Computed values

Calculations on tetragonal P42/nmc ZrO2 with Ge substituting 6.25% of the cations (clamped to the polar phase's (111) plane at -2% biaxial strain, in its own lowest orientation, one quasi-random Zr30Ge2O64 cell) with r2SCAN (remark: not checked against measurements) yield a smallest pseudocubic lattice constant of 5.068 Å, an intermediate pseudocubic lattice parameter of 5.073 Å and a length of the longest pseudocubic cell edge of 5.267 Å.

Calculations on ZrO2 in the tetragonal P42/nmc structure with In replacing 6.25% of the cations, charge-balanced by vacancies on 1.56% of the O sites (clamped to the polar phase's (111) plane at 0% biaxial strain, in its own lowest orientation, one quasi-random Zr30In2O63 cell) with r2SCAN (remark: not checked against measurements) yield a smallest pseudocubic lattice constant of 5.098 Å, an intermediate pseudocubic lattice parameter of 5.104 Å and a length of the longest pseudocubic cell edge of 5.229 Å.

With r²SCAN+rVV10, we obtain for antipolar orthorhombic (Pbca) HfO2 (clamped to the polar phase's (111) plane at +2% biaxial strain, in its own lowest orientation) (remark: not checked against measurements) a smallest pseudocubic lattice constant of 5.046 Å, an intermediate pseudocubic lattice parameter of 5.085 Å and a length of the longest pseudocubic cell edge of 5.266 Å.

With HSE06, we obtain for Hf0.5Zr0.5O2 in the tetragonal P42/nmc structure with Dy replacing 12.5% of the cations, charge-balanced by vacancies on 3.12% of the O sites (stress-free, one quasi-random Hf14Zr14Dy4O62 cell) (remark: not checked against measurements; the tetragonal cell is distorted, and is tetragonal only on average; nearer to cubic than to tetragonal) a smallest pseudocubic lattice constant of 5.122 Å, an intermediate pseudocubic lattice parameter of 5.134 Å and a length of the longest pseudocubic cell edge of 5.137 Å.

Calculations on polar orthorhombic (Pca21) HfO2 with Ca on 3.12% of the cation sites and compensating vacancies on 1.56% of the O sites (clamped to the polar phase's (111) plane at 0% biaxial strain, in its own lowest orientation, one quasi-random Hf31CaO63 cell) with PBEsol (remark: not checked against measurements) yield a smallest pseudocubic lattice constant of 5.024 Å, an intermediate pseudocubic lattice parameter of 5.061 Å and a length of the longest pseudocubic cell edge of 5.232 Å.

With r²SCAN+rVV10, we obtain for La,F-codoped monoclinic HfO2 (P21/c) with La on 12.5% of cation sites and F on 6.25% of anion sites (stress-free, one quasi-random Hf28La4O60F4 cell) (remark: not checked against measurements) a smallest pseudocubic lattice constant of 5.210 Å, an intermediate pseudocubic lattice parameter of 5.212 Å and a length of the longest pseudocubic cell edge of 5.371 Å.

Calculations on yttrium–scandium co-doped tetragonal ZrO2 (P42/nmc), on 6.25% and 6.25% of cation sites respectively, with 3.12% of O sites vacant as compensation (stress-free, one quasi-random Zr28Y2Sc2O62 cell) with PBEsol (remark: not checked against measurements) yield a smallest pseudocubic lattice constant of 5.090 Å, an intermediate pseudocubic lattice parameter of 5.099 Å and a length of the longest pseudocubic cell edge of 5.123 Å.

Calculations on gadolinium–silicon co-doped tetragonal ZrO2 (P42/nmc), on 6.25% and 3.12% of cation sites respectively, with 1.56% of O sites vacant as compensation (stress-free, one quasi-random Zr29Gd2SiO63 cell) with PBEsol (remark: not checked against measurements) yield a smallest pseudocubic lattice constant of 5.092 Å, an intermediate pseudocubic lattice parameter of 5.092 Å and a length of the longest pseudocubic cell edge of 5.151 Å.

Calculations on tetragonal P42/nmc HfO2 with Si substituting 6.25% of the cations (clamped to the polar phase's (111) plane at +2% biaxial strain, in its own lowest orientation, one quasi-random Hf30Si2O64 cell) with LDA (remark: not checked against measurements; the tetragonal cell is distorted, and is tetragonal only on average) yield a smallest pseudocubic lattice constant of 4.982 Å, an intermediate pseudocubic lattice parameter of 5.071 Å and a length of the longest pseudocubic cell edge of 5.134 Å.

Calculations on Bi-substituted Pbca ZrO2 (antipolar orthorhombic), Bi/(all cations) = 6.25%, compensating O vacancy site fraction = 1.56% (stress-free, one quasi-random Zr30Bi2O63 cell) with LDA (remark: not checked against measurements) yield a smallest pseudocubic lattice constant of 5.001 Å, an intermediate pseudocubic lattice parameter of 5.065 Å and a length of the longest pseudocubic cell edge of 5.237 Å.

With LDA, we obtain for Hf0.5Zr0.5O2:Ge (6.25 cat%) in the monoclinic P21/c phase (clamped to the polar phase's (111) plane at +3% biaxial strain, in its own lowest orientation, one quasi-random Hf15Zr15Ge2O64 cell) (remark: not checked against measurements) a smallest pseudocubic lattice constant of 4.924 Å, an intermediate pseudocubic lattice parameter of 5.108 Å and a length of the longest pseudocubic cell edge of 5.268 Å.

With r2SCAN, we obtain for ZrO2:Er (6.25 cat%) in the monoclinic P21/c phase with compensating V_O on 1.56% of sites (clamped to the polar phase's (001) plane at -2% biaxial strain, in its own lowest orientation, one quasi-random Zr30Er2O63 cell) (remark: not checked against measurements) a smallest pseudocubic lattice constant of 4.985 Å, an intermediate pseudocubic lattice parameter of 5.189 Å and a length of the longest pseudocubic cell edge of 5.426 Å.